First-principles data

Task: estimate the transition-state theory on HSE06-D3(BJ)//r²SCAN+rVV10 result for the reaction Ru(dmbd)(CO)3 → Ru(dmbd)(CO)2* + CO (Ru(dmbd)(CO)3 = tricarbonyl(2,3-dimethylbutadiene)ruthenium) at a full inhibitor layer of (dimethylamino)trimethylsilane (bound by SiMe3(NMe2) + H* → SiC3H9* + C2H7N; 0.7 per nm²) on methylated amorphous SiO2 (a model of SiOCH), with 2.8 Si-CH3 and 1.4 OH per nm² (1.45 nm² cell, gas at 10 Pa) (remark: not checked against measurements; a product has no bond to the surface, and might desorb; from a constrained structure, not a true saddle; one patch of a glass that a learned potential made; the slab may have a lower form; with estimated vibrations).
Answer: log10(net TOF / s⁻¹) at 150 °C, without competing reactions -17.5, log10(net TOF / s⁻¹) at 250 °C, without competing reactions -14.5 and log10(net TOF / s⁻¹) at 350 °C, without competing reactions -12.4